| Crystal | Symmetry | Case | Functional | Remark | Result |
|---|---|---|---|---|---|
| cesium octahydrotriborate (CsB₃H₈) | Cmcm | neutral hydrogen interstitial (Hᵢ), 72-atom supercell | PBEsol | - | net spin magnetization integrated over the cell 1 μ_B; largest single-site spin moment (m_max) 0.132 μ_B |
| In3GaAl4P8 | Pm | - | DD-RSH-CAM | - | theoretical widest DOS gap near the Fermi level EF 2.156 eV; theoretical energy separation between the highest filled and lowest empty states 2.156 eV |
| Ca₃SiO | Imma | iridium dopant on a calcium site (IrCa) (10-fold site), 1 out of 18 | PBEsol | - | theoretical energy separation between the highest filled and lowest empty states 0.000 eV |
| Ti-V-Cr-Mn compound TiVCrMn | P4mm | (110) surface plane, d_slab = 6.1 Å | PBEsol | doubtful | magnetization M 0.42 μ_B/atom |
| La-Ir-Pd-Al compound LaIr₂PdAl₄ | R3̄m | - | BLYP | doubtful: it includes the strain energy of another functional's geometry | formation energy -0.84 eV/atom |
| Lu-Zn compound LuZn₂ | Imma | (110) surface plane, d_slab = 7.3 Å | r²SCAN | - | work function 3.49 eV |
| Ag2CdGeTeS3 | P1 | - | r²SCAN | doubtful | directionally averaged hole effective mass (harmonic mean) 0.395 m₀ |
| tin germanide SnGe₉ | I4̄m2 | silicon dopant on a tin site (SiSn), 1 out of 5 | LDA | - | ΔE_sub -0.22 eV |
| CsCl-type VRu | - | silver dopant on a vanadium site (Ag_V), 1 out of 16 | HSE12s | - | DOS near EF (about ±0.4 eV) 0.665 states/eV per atom |
| eta-Fe₅Si₃ | - | tungsten dopant on an iron site (WFe) (15-fold site), 1 out of 20 | r²SCAN | - | DOS near EF (about ±0.4 eV) 0.545 states/eV per atom; spin polarization P close to the Fermi level -45.97 %; net spin magnetization integrated over the cell 37.65 μ_B; largest single-site spin moment (m_max) 2.885 μ_B |
| Zr₂Sn₃S₅Se₅ | P3m1 | bromine dopant on a selenium site (BrSe) (site 5 of 5), 1 out of 15 | r2SCAN+D3(BJ) | - | ΔE_sub -0.34 eV |
| HfTiSe2Te2 | P3m1 | P substituting for Te (site 2 of 4), 1 in 12 | HSE06+D3(BJ) | doubtful: it includes the strain energy of another functional's geometry | ΔE_sub 0.88 eV |
| NaAlP₂Se₆ | C2 | freestanding sheet, 1-layer | r2SCAN+rVV10 | - | conduction band minimum below the vacuum level 3.78 eV |
| InGa3ScAlN6 | R3 | - | HSE06 | - | theoretical bandgap energy 3.00 eV |
| strontium palladium silicide SrPdSi | P2₁3 | (001) surface plane, d_slab = 6.5 Å | PBEsol | - | work function 3.41 eV |
| PbSn₂S₂Se | Cmc2₁ | (110) surface plane, d_slab = 17.0 Å | HSE06 | - | ⟨dNN⟩ 2.660 Å; slab thickness d between the centres of the outermost atoms 15.56 Å; closest atom–atom distance 2.563 Å |
| titanium niobium molybdenum carbide Ti₂NbMoC₄ | R3̄m | (112̄0) surface plane, d_slab = 7.7 Å | PBEsol | - | γ_surf 3.45 J m-2 |
| Nb-Mo-In compound Nb₁₄MoIn | P4/mmm | - | r²SCAN | - | DOS near EF (about ±0.4 eV) 1.037 states/eV per atom |
| scandium indium gallium nitride ScInGaN₃ | C2 | neutral antisite scandium on the indium sublattice (ScIn) (site 1 of 2), relative to the pure elements, supercell of 36 atoms | SevenNet-0 (machine-learned potential) | - | defect formation energy -4.61 eV |
| Zr-Ru-In compound Zr₆RuIn | R3̄ | (101̄0) surface plane, d_slab = 11.7 Å | optB88-vdW | doubtful: it includes the strain energy of another functional's geometry | γ_surf 1.85 J m-2 |
| TlHClBr | Cm | - | r²SCAN | - | effective mass of electrons 0.63 m₀ |
| Rh-Co-Ni-Al compound RhCo₆Ni₂Al₃ | Fmmm | neutral antisite aluminum on the cobalt sublattice (AlCo) (next to 4 Al, 4 Co and 4 Ni), 36-atom supercell | r²SCAN | - | avg. 1NN radial relaxation around the defect (+ outward, − inward) 0.016 Å; greatest distance moved by any host atom 0.063 Å |
| Sr-Au compound Sr₇Au₃ | P6₃mc | barium dopant on a strontium site (BaSr) (site 1 of 3), doped with 3.57% barium | HSEsol | - | DOS near EF (about ±0.4 eV) 0.650 states/eV per atom |
| CaMg2CdSe4 | I4/mmm | - | r²SCAN | - | GH 37.46 GPa; Young's modulus (Voigt–Reuss–Hill average) 93.76 GPa; elastic stiffness constant C11 116.0 GPa; elastic stiffness constant C12 31.76 GPa; elastic stiffness constant C13 37.41 GPa; elastic stiffness constant C33 121.3 GPa |